Calculated properties

According to binary-encounter-Bethe (BEB) theory on G0W0 levels//ωB97X-D3(BJ), gaseous CBrI2 (name: bromodiiodomethyl radical) (remark: not checked against measurements) has an electron impact energy at maximum σ_ion of 57 eV.